## monoclinic ordered Cs0.2K0.4Rb0.4F (No. 12), uniaxial strain ε = -1% along [001]
r2SCAN meta-GGA results
a-axis length: 13.18 Å
lattice constant b: 3.948 Å
length of lattice vector c: 9.581 Å
volumetric mass density: 3.636 g/cm3
nearest-neighbor distance averaged over all atoms: 2.717 Å
minimum first-shell distance around K: 2.650 Å